Simulation summary

PET-OMAD-S (machine-learned potential) predicts that BeCdSSe (space group No. 156) has a second-order elastic constant C44 of 24.68 GPa, a polycrystalline Poisson's ratio ν (Hill average) of 0.323, a longitudinal sound speed in the polycrystalline material of 4.529 km/s, a S-wave velocity of the polycrystalline material of 2.317 km/s and an elastic Debye temperature θD of 282.0 K.

PET-MAD-S 1.6 (machine-learned potential) gives Zr6PdSe2 (space group No. 189) a second-order elastic constant C44 of 62.91 GPa, a polycrystalline Poisson's ratio ν (Hill average) of 0.305, a longitudinal sound speed in the polycrystalline material of 5.235 km/s, a S-wave velocity of the polycrystalline material of 2.770 km/s and an elastic Debye temperature θD of 339.1 K.

MACE-MPA-0 (machine-learned potential) gives Ru3Rh4Co7 (space group No. 156) a second-order elastic constant C44 of 96.56 GPa and a polycrystalline Poisson's ratio ν (Hill average) of 0.285.

MACE-MPA-0 (machine-learned potential) predicts that BaCa2Mg2Sn2 (space group No. 166) has a second-order elastic constant C44 of 17.37 GPa, a polycrystalline Poisson's ratio ν (Hill average) of 0.234, a longitudinal sound speed in the polycrystalline material of 3.597 km/s, a S-wave velocity of the polycrystalline material of 2.119 km/s and an elastic Debye temperature θD of 221.3 K.

PET-OMat-S (machine-learned potential) gives Hf2Au3 (space group No. 129) a second-order elastic constant C44 of 71.90 GPa and a polycrystalline Poisson's ratio ν (Hill average) of 0.328.

PET-MAD-S 1.6 (machine-learned potential) predicts that Ru2PtCuAl2 (space group No. 123) has a second-order elastic constant C44 of 119.8 GPa and a polycrystalline Poisson's ratio ν (Hill average) of 0.326.

MACE-MPA-0 (machine-learned potential) gives CoPt4Ni4 (space group No. 139) a second-order elastic constant C44 of 104.0 GPa, a polycrystalline Poisson's ratio ν (Hill average) of 0.342, a longitudinal sound speed in the polycrystalline material of 4.628 km/s, a S-wave velocity of the polycrystalline material of 2.269 km/s and an elastic Debye temperature θD of 320.2 K.

SevenNet-l3i5 (machine-learned potential) predicts that Zn7S2Te5 (space group No. 160) has a second-order elastic constant C44 of 18.50 GPa and a polycrystalline Poisson's ratio ν (Hill average) of 0.321.

PET-OMat-S+D3(BJ) (machine-learned potential) predicts that Zn3TlInSe6 (space group No. 146) has a second-order elastic constant C44 of 15.40 GPa, a Γ-point frequency of the computational cell's topmost phonon branch of 234.0 cm^-1, a mixing energy relative to Zn3In2Se6 and Zn3Tl2Se6 in the R3 structure of 0.795 meV per atom, a polycrystalline Poisson's ratio ν (Hill average) of 0.287, a longitudinal sound speed in the polycrystalline material of 3.406 km/s and a S-wave velocity of the polycrystalline material of 1.860 km/s.

PET-MAD-S 1.6+D3(BJ) (machine-learned potential) gives Rb2ZrCl4Br2 (space group No. 87) a second-order elastic constant C44 of 8.17 GPa, a polycrystalline Poisson's ratio ν (Hill average) of 0.302, a longitudinal sound speed in the polycrystalline material of 2.634 km/s, a S-wave velocity of the polycrystalline material of 1.404 km/s and an elastic Debye temperature θD of 149.8 K.

MACE-MPA-0 (machine-learned potential) gives Pd4Cu (space group No. 69) a second-order elastic constant C44 of 79.12 GPa, a polycrystalline Poisson's ratio ν (Hill average) of 0.344, a longitudinal sound speed in the polycrystalline material of 4.326 km/s, a S-wave velocity of the polycrystalline material of 2.112 km/s and an elastic Debye temperature θD of 287.3 K.

PET-OMat-S (machine-learned potential) predicts that CoNi2Zn (space group No. 123) has a second-order elastic constant C44 of 110.3 GPa, a polycrystalline Poisson's ratio ν (Hill average) of 0.307, a longitudinal sound speed in the polycrystalline material of 5.608 km/s, a S-wave velocity of the polycrystalline material of 2.961 km/s and an elastic Debye temperature θD of 437.4 K.